Simulation summary

ordered In0.5Al1.5O3 in R3 by DFT-PBE -> c13 99.65 GPa, c33 341.2 GPa, c44 94.41 GPa, Poisson's ratio (Voigt–Reuss–Hill average) 0.271, speed of sound (longitudinal, polycrystalline) 8.320 km s⁻¹, polycrystalline transverse sound velocity 4.666 km s⁻¹